{"formula": "Mo3Au5", "sg": "Pmm2", "xc": "PET-OMat-S (machine-learned potential)", "compression modulus [GPa]": 151}